| compound | space group | system | theory | lowest zone-center optical phonon frequency (negative if imaginary) [1/cm] |
|---|---|---|---|---|
| C$_4$H$_{11}$NO$_2$Te | Pmn2$_1$ | pressurized to 1.5 GPa | rVV10 | 50.12 |
| ordered Hf$_{0.2}$Ti$_{0.8}$W | P4/mmm | - | GGA-PBEsol | 34.08 |
| K$_2$TiN$_2$ | P-3m1 | - | DFT-LDA | 101.0 |
| PbSi$_4$ | Imm2 | - | PET-OMAD-S (machine-learned potential) | 42.47 |